DFT results

With DFT (r2SCAN), we obtain for Ba4Ti7TaAs8O4 (Pmmm) (remark: the magnetic order is undecided) a largest atomic magnetic moment of 0.59 μ_B, a magnetization of 0.01 T and a magnitude of the spin polarization at the Fermi level of 19 %.